Calculated properties

| Compound | Case | Method | Remark | Vertical photoluminescence energy for hole capture at charge 0 [eV] | Vertical hole photoionization energy of the defect in charge state +1 [eV] |
|---|---|---|---|---|---|
| m-HfO2 | Si_{Hf}–W_{Hf} center, net spin 1 μB at charge +1 and 2 μB at charge 0, in a metastable form at charge 0 | DD-r2SCAN | the host also self-traps holes; such values missed their lab check | 3.30 | 5.36 |